Calculations on the band of the twist of SiH2 bonded to two Si (mixed with the rock of SiH3 bonded to Si; wag of SiH2 bonded to two Si; one mode per cell) at the reacting site after the step Si2H6(g) → Si2H5* + H* (at the two atoms of one dimer (bare Si and bare Si)) on otherwise H-covered Si(001)-2×1 (2.4 nm² cell) with rev-vdW-DF2 (remark: not checked against measurements; the product may have lower forms) yield an out-of-plane IR intensity per cell of 5.0 km/mol.